Calculated properties

1. NH2/H-terminated AlN(10-10) (one NH2 on each surface Al, one H on each surface N), band of the wag of NH2 bonded to Al and Hf (mixed with the twist of NH2 bonded to Al and Hf; one mode per cell) at the reacting site after the step N-H* + HfCl4 → N-HfCl3* + HCl, simulation cell of 0.9 nm²: rev-vdW-DF2 (remark: not checked against measurements; the product may have lower forms) integrated IR absorption intensity per cell, polarised along the surface normal 34 km/mol
2. hydroxylated (001) surface of monoclinic HfO2 with 7.6 bridging OH groups per nm², band of the O-H stretch of hydrogen-bonded OH bonded to two Hf (the higher in wavenumber of 2 such; one mode per cell) at the reacting site after the step O-H* + SiMe3(NMe2) → O-SiMe3* + HNMe2, simulation cell of 1.1 nm²: r²SCAN+rVV10 (remark: not checked against measurements; the product may have lower forms) integrated IR absorption intensity per cell, polarised along the surface normal 1.7 km/mol
3. alpha-cristobalite SiO2(101) with mixed OSiMe3/OH termination (2.4 and 2.4 groups/nm², respectively), band of the symmetric C-H stretch of CH3 bonded to Si (12 modes per cell), simulation cell of 1.6 nm²: PBEsol (remark: not checked against measurements; one of several forms of this termination) integrated IR absorption intensity per cell, polarised along the surface normal 15 km/mol
4. hydroxylated α-Al2O3(0001) with a bridging OH density of 15.3 nm⁻², band of the symmetric C-H stretch of CH3 bonded to N (2 modes per cell) at the reacting site after the step O-H* + SiMe2(NMe2)2 → O-SiMe2(NMe2)* + HNMe2, simulation cell of 1.4 nm²: PBEsol (remark: not checked against measurements; the product may have lower forms) integrated IR absorption intensity per cell, polarised along the surface normal 390 km/mol
5. (010) facet of beta-phase Ga2O3 hydroxylated to 5.8 terminal and 5.8 bridging OH sites per nm², band of the O-H stretch of OH bonded to Ga (4 modes per cell), simulation cell of 1.4 nm²: r²SCAN+rVV10 (remark: not checked against measurements; noisy force constants) integrated IR absorption intensity per cell, polarised along the surface normal 61 km/mol
6. Si(100)-(2×1) with coadsorbed OH and H (one pair per dimer, all OH along one edge of the dimer row), band of the O-H stretch of OH bonded to Si (one mode per cell) at the reacting site before the step O-H* + SiMe3(NMe2) → O-SiMe3* + HNMe2, simulation cell of 1.2 nm²: PBEsol (remark: not checked against measurements; rough, from few k-points) integrated IR absorption intensity per cell, summed over both in-plane polarisations 68 km/mol
7. H-passivated diamond(111) with a single H on each top-layer C, band of the symmetric Si-C stretch of CH3 bonded to Si (one mode per cell) at the reacting site after the step C-H* + SiMe3(NMe2) → C-SiMe3* + HNMe2, simulation cell of 0.9 nm²: PBEsol (remark: not checked against measurements; the product may have lower forms) integrated IR absorption intensity per cell, polarised along the surface normal 5.9 km/mol
8. amorphous InGaZnO4 with 6.9 OH per nm², band of the bend of OH bonded to Ga (the lower in wavenumber of 2 such; one mode per cell), 1.2 nm² cell: PBEsol (remark: not checked against measurements; one small patch, and a learned potential made the glass) integrated IR absorption intensity per cell, polarised along the surface normal 29 km/mol
9. otherwise H-covered Ge(001)-2×1, with its top layer of Si, band of the Si-H stretch of SiH bonded to Cl and two Ge (one mode per cell) at the reacting site before the step Cl* + H* → HCl(g) (with both atoms from the first of two neighbouring top atoms that aren't dimerised (SiH-Cl and SiH-H); each site atom also has an outer H), 2.6 nm² cell: PBEsol (remark: not checked against measurements; rough, from few k-points) integrated IR absorption intensity per cell, summed over both in-plane polarisations 310 km/mol
10. TiN(111), with a full layer of NH in the places of the next N, band of the skeletal bend at NH bonded to three Ti (mixed with the antisymmetric Ti-N stretch of NH bonded to three Ti; Ti-N stretch of NH bonded to three Ti; 21 modes per cell), simulation cell of 0.9 nm²: rev-vdW-DF2 (remark: not checked against measurements; an idealized termination; less sure, as it couples to atoms that were held) integrated IR absorption intensity per cell, polarised along the surface normal 0.0 km/mol
11. β-Si3N4(0001) with 6.0 NH2/nm² and 6.0 NH/nm², band of the C-H stretch of CH3 bonded to N (the highest in wavenumber of 3 such; one mode per cell) at the reacting site after the step N-H* + SiMe2(NMe2)2 → N-SiMe(NMe2)2* + CH4, simulation cell of 1.5 nm²: PBEsol (remark: not checked against measurements; the product may have lower forms) integrated IR absorption intensity per cell, polarised along the surface normal 2.9 km/mol
12. hydroxylated (-111) surface of monoclinic ZrO2 with 4.5 bridging OH groups per nm², band of the O-H stretch of OH bonded to two Zr (the lower in wavenumber of 2 such; one mode per cell) at the reacting site after the step O-H* + HfCl4 → O-HfCl3* + HCl, simulation cell of 1.3 nm²: r²SCAN+rVV10 (remark: not checked against measurements; the product may have lower forms) integrated IR absorption intensity per cell, polarised along the surface normal 22 km/mol
13. pristine Co(0001), band of the antisymmetric deformation of CH3 bonded to C (2 modes per cell) at the reacting site after the step EtSH → SEt* + H* (EtSH dissociates at a bond to H), simulation cell of 0.8 nm²: rev-vdW-DF2 (remark: not checked against measurements; the product may have lower forms) integrated IR absorption intensity per cell, polarised along the surface normal 2.4 km/mol
14. clean Si0.25Ge0.75(001)-2×1, band of the symmetric Si-H stretch of SiH3 bonded to Si (one mode per cell) at the reacting site after the step SiH4(g) → SiH3* + H* (at the two atoms of one dimer (bare Si and bare Si)), simulation cell of 2.5 nm²: r²SCAN+rVV10 (remark: not checked against measurements; this method's intensities are noisy on Si and Ge, and weak ones by twofold or more; the product may have lower forms) integrated IR absorption intensity per cell, polarised along the surface normal 6.6 km/mol
15. 4H-SiC(0001) with one Si–OH bond at every outermost Si atom, band of the torsion of CH3 bonded to Si (2 modes per cell) at the reacting site after the step O-H* + SiMe3(NMe2) → O-SiMe3* + HNMe2, simulation cell of 1.0 nm²: rev-vdW-DF2 (remark: not checked against measurements; an idealized termination; the product may have lower forms; less sure, as it couples to atoms that were held) integrated IR absorption intensity per cell, polarised along the surface normal 0.2 km/mol